CsOsO3N (space group Pnma) was studied in r²SCAN, where its hull distance equals 112 meV atom⁻¹, its atomization energy per atom equals 4.76 eV atom⁻¹, its density equals 5.16 g/cm³ and its E_form (SOC) equals -1.073 eV atom⁻¹.